Calculated properties

Task: estimate the r2SCAN-D4/SMD//B3LYP-D4 result for the wet-etch step in which HF in water breaks the Si-Ge bond of the SiGe cluster model SiH(GeH₃)F-GeH₃ (3 further explicit waters, etchant at 1 mol/L, associative path) (remark: this method missed its lab check; the change with temperature is unreliable; ωB97M-V's barriers for Ge and SiGe are far above those from measured etch rates).
Answer: log10 of the Eyring rate per bond in s⁻¹ (80 °C, 1 mol/L of etchant) 1.4

Q: What does LC-ωPBE-D3(BJ)/SMD//B3LYP-D4 give for the aqueous oxidation of the Si-Sb bond of SiH2(OH)-SbH2 (a cluster model of antimony-doped silicon) by H2O2 with F⁻ (3 further explicit waters, etchant at 1 mol/L, its parts already together, multistep oxidation) (remark: this method missed its lab check; the change with temperature is unreliable)?
A: The log10 of the Eyring rate per bond in s⁻¹ (80 °C, 1 mol/L of preassociated etchant) is -2.2.

Q: What does ωB97M-V/C-PCM//B3LYP-D4 give for the H₃PO₄-mediated splitting of the Zr–O bond in the Zr(OSiH₃)₂(OH)-OSiH₃ cluster model of zirconium silicate in aqueous media (3 further explicit waters, etchant at 1 mol/L, a path on which the metal first binds the new group) (remark: this method missed its lab check; the change with temperature is unreliable; the metal has fewer neighbors than in many solids, so may react far more easily than its film; the metal may hold too few waters; ωB97M-V's barriers on metals are below measured ones; forms with a further bridge, which can be much lower, were left out)?
A: The log10 of the Eyring rate per bond in s⁻¹ (80 °C, 1 mol/L of etchant) is 3.1 and the log10 of the Eyring rate per bond in s⁻¹ (160 °C, 1 mol/L of etchant) is 5.0.

Task: estimate the r2SCAN-D4/SMD//B3LYP-D4 result for the wet-etch step in which HBr in water breaks the In-P bond of the InP cluster model In(OH)₂(H₂O)-PH₂ (3 further explicit waters, etchant at 1 mol/L, its parts already together, a path on which the metal first binds the new group) (remark: this method missed its lab check; the change with temperature is unreliable; the metal has fewer neighbors than in many solids, so may react far more easily than its film; the metal may hold too few waters; ωB97M-V's barriers on metals are below measured ones).
Answer: log10 of the Eyring rate per bond in s⁻¹ (80 °C, 1 mol/L of preassociated etchant) 1.3

Q: What does r2SCAN-D4/SMD//B3LYP-D4 give for the wet-etch step in which H₂SO₄ in water breaks the In-As bond of the InAs cluster model In(OH)₂(H₂O)-AsH₂ (3 further explicit waters, etchant at 1 mol/L, its parts already together, a path on which the metal first binds the new group) (remark: this method missed its lab check; the change with temperature is unreliable; the metal has fewer neighbors than in many solids, so may react far more easily than its film; the metal may hold too few waters; ωB97M-V's barriers on metals are below measured ones)?
A: The log10 of the Eyring rate per bond in s⁻¹ (80 °C, 1 mol/L of preassociated etchant) is 0.6 and the log10 of the Eyring rate per bond in s⁻¹ (160 °C, 1 mol/L of preassociated etchant) is 2.8.

Task: estimate the r2SCAN-D4/SMD//B3LYP-D4 result for the aqueous cleavage of the Si-O bond of Si-OH at a corner of the cage Si4O6, whose other corners bear H (a cluster model of SiO2) by HF2⁻ (3 further explicit waters, etchant at 1 mol/L, associative path) (remark: this method missed its lab check; the change with temperature is unreliable).
Answer: log10 of the Eyring rate per bond in s⁻¹ (80 °C, 1 mol/L of etchant) 7.2

Task: estimate the LC-ωPBE-D3(BJ)/SMD//B3LYP-D4 result for oxidation of the Si-H bond of SiH₂(SiH₃)-H by H₂O₂ in NH₃-containing aqueous solution, SiH₂(SiH₃)-H modelling Si (3 further explicit waters, etchant at 1 mol/L, its parts already together, multistep oxidation) (remark: this method missed its lab check; the change with temperature is unreliable).
Answer: log10 of the Eyring rate per bond in s⁻¹ (80 °C, 1 mol/L of preassociated etchant) -8.0

Task: estimate the r2SCAN-D4/SMD//B3LYP-D4 result for Ta–O bond cleavage in TaO(OH)₂-OTaO(OH)₂ (a cluster model of Ta₂O₅) by HF₂⁻ in aqueous solution (2 further explicit waters, etchant at 1 mol/L, a path on which the metal first binds the new group) (remark: this method missed its lab check; the change with temperature is unreliable; the metal has fewer neighbors than in many solids, so may react far more easily than its film; the metal may hold too few waters; ωB97M-V's barriers on metals are below measured ones; forms with a further bridge, which can be much lower, were left out).
Answer: log10 of the Eyring rate per bond in s⁻¹ (80 °C, 1 mol/L of etchant) 2.9

Task: estimate the DLPNO-CCSD(T)/CBS//B3LYP-D4 plus ωB97M-V/SMD solvation result for the aqueous cleavage of the Si-H bond of SiF3-H by NH2O⁻ (3 further explicit waters, etchant at 1 mol/L, associative path) (remark: this method missed its lab check; the change with temperature is unreliable).
Answer: log10 of the Eyring rate per bond in s⁻¹ (80 °C, 1 mol/L of etchant) 4.2

Task: estimate the PBE0-D3(BJ)/SMD//B3LYP-D4 result for the aqueous oxidation of the Si-H bond of Si(SiH3)(OH)2-H (a cluster model of silicon) by peracetic acid (3 further explicit waters, etchant at 1 mol/L, multistep oxidation) (remark: this method missed its lab check).
Answer: log10 of the Eyring rate per bond in s⁻¹ (25 °C, 1 mol/L of etchant) -1.0

Q: What does LC-ωPBE-D3(BJ)/SMD//B3LYP-D4 give for the Si-O bond cleavage of cluster Si(CH₂NH₂)(OH)₂-OSiH₃ (modelling a low-k film or a silane monolayer) by aqueous HF with H₃O⁺ (3 further explicit waters, etchant at 1 mol/L, its parts already together, associative path) (remark: this method missed its lab check; the change with temperature is unreliable)?
A: The log10 of the Eyring rate per bond in s⁻¹ (80 °C, 1 mol/L of preassociated etchant) is 8.8.

Q: What does PBE0-D3(BJ)/SMD//B3LYP-D4 give for the cleavage of the Si–O bond by H₂O₂ (O–O bond retained) in water for the SiF₃-OSi(OH)₃ cluster model of SiO₂ (3 further explicit waters, etchant at 1 mol/L, associative path) (remark: this method missed its lab check; the change with temperature is unreliable)?
A: The log10 of the Eyring rate per bond in s⁻¹ (80 °C, 1 mol/L of etchant) is 2.1.

Q: What does LC-ωPBE-D3(BJ)/SMD//B3LYP-D4 give for the aqueous oxidation of the Si-H bond of Si(OH)-H on an edge of a ten-atom cage cut from silicon and capped with H, as on a (100) face (a cluster model of silicon) by peracetic acid with HF (3 further explicit waters, etchant at 1 mol/L, its parts already together, multistep oxidation) (remark: this method missed its lab check; the change with temperature is unreliable)?
A: The log10 of the Eyring rate per bond in s⁻¹ (80 °C, 1 mol/L of preassociated etchant) is -5.6.

Q: What does LC-ωPBE-D3(BJ)/SMD//B3LYP-D4 give for the aqueous cleavage of the Si-O bond of the silicon oxynitride cluster model Si(NH₂)(OH)₂-OSiH₃ by OH⁻ with N(CH₃)₄⁺ (3 further explicit waters, etchant at 1 mol/L, its parts already together, associative path) (remark: this method missed its lab check; the change with temperature is unreliable)?
A: The log10 of the Eyring rate per bond in s⁻¹ (80 °C, 1 mol/L of preassociated etchant) is 4.8.

Task: estimate the r2SCAN-D4/SMD//B3LYP-D4 result for Si–Ge bond scission in SiH(OH)₂-GeH₃, a molecular model of SiGe, via acidic hydrolysis with H₃O⁺ in water (3 further explicit waters, etchant at 1 mol/L, direct path with no adduct) (remark: this method missed its lab check; the change with temperature is unreliable; probably too high, as the hydronium must stay beside the bond; ωB97M-V's barriers for Ge and SiGe are far above those from measured etch rates).
Answer: log10 of the Eyring rate per bond in s⁻¹ (80 °C, 1 mol/L of etchant) -5.7 and log10 of the Eyring rate per bond in s⁻¹ (160 °C, 1 mol/L of etchant) -4.2

Q: What does LC-ωPBE-D3(BJ)/SMD//B3LYP-D4 give for aqueous-phase oxidation of the Ge-Ge bond of Ge(GeH₃)₂(OH)-GeH₃ (Ge cluster model) by H₂O₂ + F⁻ (3 further explicit waters, etchant at 1 mol/L, its parts already together, multistep oxidation) (remark: this method missed its lab check; the change with temperature is unreliable; ωB97M-V's barriers for Ge and SiGe are far above those from measured etch rates)?
A: The log10 of the Eyring rate per bond in s⁻¹ (80 °C, 1 mol/L of preassociated etchant) is -11.0.

Q: What does LC-ωPBE-D3(BJ)/SMD//B3LYP-D4 give for the aqueous oxidation of the Cd-Te bond of Cd(OH)(H2O)2-TeH (a cluster model of CdTe) by H2O2 (3 further explicit waters, etchant at 1 mol/L, multistep oxidation) (remark: this method missed its lab check; the change with temperature is unreliable; B3LYP-D4 and ωB97M-V disagree, so the saddle may be misplaced; the metal has fewer neighbors than in many solids, so may react far more easily than its film; the metal may hold too few waters; ωB97M-V's barriers on metals are below measured ones)?
A: The log10 of the Eyring rate per bond in s⁻¹ (80 °C, 1 mol/L of etchant) is -5.8.

Q: What does r2SCAN-D4/SMD//B3LYP-D4 give for the reaction in water in which H₂SO₅ oxidizes the Si–C bond of Si(OSiH₃)₂(OH)-CH₃ (a molecular model of an organosilicate low-k material) (3 further explicit waters, etchant at 1 mol/L, its parts already together, multistep oxidation) (remark: this method missed its lab check; the change with temperature is unreliable; B3LYP-D4 and ωB97M-V disagree, so the saddle may be misplaced)?
A: The log10 of the Eyring rate per bond in s⁻¹ (80 °C, 1 mol/L of preassociated etchant) is -5.2 and the log10 of the Eyring rate per bond in s⁻¹ (130 °C, 1 mol/L of preassociated etchant) is -4.3.

Task: estimate the PBE0-D3(BJ)/SMD//B3LYP-D4 result for Mo–O bond scission in MoO₂(OH)-OMoO₂OH, a molecular model of MoO₃, via acidic hydrolysis with H₃O⁺ in water (no further explicit waters, etchant at 1 mol/L, hydrolysis) (remark: this method missed its lab check; the change with temperature is unreliable; rough, as its top isn't a saddle; the metal has fewer neighbors than in many solids, so may react far more easily than its film; the metal may hold too few waters; with so few waters the barrier may be far off; ωB97M-V's barriers on metals are below measured ones; forms with a further bridge, which can be much lower, were left out).
Answer: log10 of the Eyring rate per bond in s⁻¹ (80 °C, 1 mol/L of etchant) 5.4 and log10 of the Eyring rate per bond in s⁻¹ (160 °C, 1 mol/L of etchant) 5.5

Task: estimate the r2SCAN-D4/SMD//B3LYP-D4 result for the aqueous cleavage of the Cd-Se bond of Cd(OH)(H2O)2-SeH (a cluster model of CdSe) by water (3 further explicit waters, in pure water, hydrolysis) (remark: this method missed its lab check; the change with temperature is unreliable; the metal has fewer neighbors than in many solids, so may react far more easily than its film; the metal may hold too few waters; ωB97M-V's barriers on metals are below measured ones).
Answer: log10 of the Eyring rate per bond in s⁻¹ (80 °C, in pure water) 4.6 and log10 of the Eyring rate per bond in s⁻¹ (160 °C, in pure water) 5.1

Q: What does LC-ωPBE-D3(BJ)/SMD//B3LYP-D4 give for the wet-etch step in which H₃PO₄ in water breaks the Ta-O bond of the Ta₂O₅ cluster model TaO(OH)₂-OTaO(OH)₂ (4 further explicit waters, etchant at 1 mol/L, a path on which the metal first binds the new group) (remark: this method missed its lab check; the change with temperature is unreliable; the metal has fewer neighbors than in many solids, so may react far more easily than its film; the metal may hold too few waters; ωB97M-V's barriers on metals are below measured ones; forms with a further bridge, which can be much lower, were left out)?
A: The log10 of the Eyring rate per bond in s⁻¹ (80 °C, 1 mol/L of etchant) is 3.4 and the log10 of the Eyring rate per bond in s⁻¹ (160 °C, 1 mol/L of etchant) is 5.0.

Task: estimate the LC-ωPBE-D3(BJ)/SMD//B3LYP-D4 result for the aqueous oxidation of the Si-Si bond of SiF3-SiH2BH3⁻ (a cluster model of boron-doped silicon) by peracetic acid (3 further explicit waters, etchant at 1 mol/L, multistep oxidation) (remark: this method missed its lab check; the change with temperature is unreliable).
Answer: log10 of the Eyring rate per bond in s⁻¹ (80 °C, 1 mol/L of etchant) -1.2

Q: What does PBE0-D3(BJ)/SMD//B3LYP-D4 give for the aqueous cleavage of the Si-N bond of Si(OPO(OH)2)(OH)2-NHSiH3 (a cluster model of nitride in phosphoric acid) by H2F3⁻ (3 further explicit waters, etchant at 1 mol/L, associative path) (remark: this method missed its lab check; the change with temperature is unreliable; ωB97M-V's Si-N barriers are far below those from measured etch rates)?
A: The log10 of the Eyring rate per bond in s⁻¹ (80 °C, 1 mol/L of etchant) is 8.6.

Task: estimate the ωB97M-V/C-PCM//B3LYP-D4 result for Si–Si bond cleavage by aqueous NH₂O⁻ at the (100)-like SiF₂-Si edge site of the H-terminated Si10 cage cluster (3 further explicit waters, etchant at 1 mol/L, associative path) (remark: this method missed its lab check; the change with temperature is unreliable).
Answer: log10 of the Eyring rate per bond in s⁻¹ (80 °C, 1 mol/L of etchant) 6.6

Q: What does r2SCAN-D4/SMD//B3LYP-D4 give for the wet-etch step in which HF in water breaks the Si-Ge bond of the SiGe cluster model SiF₃-Ge(GeH₃)₃ (3 further explicit waters, etchant at 1 mol/L, associative path) (remark: this method missed its lab check; the change with temperature is unreliable; B3LYP-D4 and ωB97M-V disagree, so the saddle may be misplaced; a lower path may exist; ωB97M-V's barriers for Ge and SiGe are far above those from measured etch rates)?
A: The log10 of the Eyring rate per bond in s⁻¹ (80 °C, 1 mol/L of etchant) is 2.0.

Task: estimate the ωB97M-V/C-PCM//B3LYP-D4 result for the acid-hydrolytic rupture of the Si–N linkage of SiF₃-NHSiH₃ (a molecular model of silicon nitride) by H₃O⁺ in aqueous media (6 further explicit waters, etchant at 1 mol/L, associative path) (remark: this method missed its lab check; the change with temperature is unreliable; ωB97M-V's Si-N barriers are far below those from measured etch rates).
Answer: log10 of the Eyring rate per bond in s⁻¹ (80 °C, 1 mol/L of etchant) 4.2 and log10 of the Eyring rate per bond in s⁻¹ (160 °C, 1 mol/L of etchant) 3.7

Q: What does DLPNO-CCSD(T)/CBS//B3LYP-D4 plus ωB97M-V/SMD solvation give for the aqueous cleavage of the Si-P bond of SiH2(OH)-PH2 (a cluster model of phosphorus-doped silicon) by NH2O⁻ (3 further explicit waters, etchant at 1 mol/L, associative path) (remark: this method missed its lab check; the change with temperature is unreliable)?
A: The log10 of the Eyring rate per bond in s⁻¹ (80 °C, 1 mol/L of etchant) is 7.1.

Q: What does ωB97M-V/C-PCM//B3LYP-D4 give for the wet-etch step in which HF in water breaks the In-As bond of the InAs cluster model In(OH)₂(H₂O)-AsH₂ (2 further explicit waters, etchant at 1 mol/L, a path on which the metal first binds the new group) (remark: this method missed its lab check; the change with temperature is unreliable; the metal has fewer neighbors than in many solids, so may react far more easily than its film; the metal may hold too few waters; ωB97M-V's barriers on metals are below measured ones)?
A: The log10 of the Eyring rate per bond in s⁻¹ (80 °C, 1 mol/L of etchant) is -4.9.

Task: estimate the PBE0-D3(BJ)/SMD//B3LYP-D4 result for SiF₃–Ge(GeH₃)₃ + H2O (aqueous Si–Ge cleavage, SiGe cluster model) (3 further explicit waters, in pure water, associative path) (remark: this method missed its lab check; the change with temperature is unreliable; ωB97M-V's barriers for Ge and SiGe are far above those from measured etch rates).
Answer: log10 of the Eyring rate per bond in s⁻¹ (80 °C, in pure water) 1.0 and log10 of the Eyring rate per bond in s⁻¹ (160 °C, in pure water) 1.6

Task: estimate the PBE0-D3(BJ)/SMD//B3LYP-D4 result for the H₂PO₄⁻-induced splitting of the Si–N bond of the water-solvated silicon nitride cluster Si(NHSiH₃)F₂-NHSiH₃ (3 further explicit waters, etchant at 1 mol/L, associative path) (remark: this method missed its lab check; the change with temperature is unreliable; ωB97M-V's Si-N barriers are far below those from measured etch rates).
Answer: log10 of the Eyring rate per bond in s⁻¹ (80 °C, 1 mol/L of etchant) 5.5 and log10 of the Eyring rate per bond in s⁻¹ (160 °C, 1 mol/L of etchant) 5.0

Q: What does r2SCAN-D4/SMD//B3LYP-D4 give for the acid-hydrolytic rupture of the Si–N linkage of Si(OH)₃-NHSi(NH₂)₃ (a molecular model of silicon nitride) by H₃O⁺ in aqueous media (3 further explicit waters, etchant at 1 mol/L, associative path) (remark: this method missed its lab check; the change with temperature is unreliable; ωB97M-V's Si-N barriers are far below those from measured etch rates)?
A: The log10 of the Eyring rate per bond in s⁻¹ (80 °C, 1 mol/L of etchant) is 4.6 and the log10 of the Eyring rate per bond in s⁻¹ (160 °C, 1 mol/L of etchant) is 6.0.

Q: What does r2SCAN-D4/SMD//B3LYP-D4 give for the aqueous cleavage of the Si-N bond of Si(OSi(OH)3)(OH)2-NHSiH3 (a cluster model of nitride with silica on it) by HF2⁻ with NH4⁺ (3 further explicit waters, etchant at 1 mol/L, its parts already together, associative path) (remark: this method missed its lab check; the change with temperature is unreliable; ωB97M-V's Si-N barriers are far below those from measured etch rates)?
A: The log10 of the Eyring rate per bond in s⁻¹ (80 °C, 1 mol/L of preassociated etchant) is 6.3.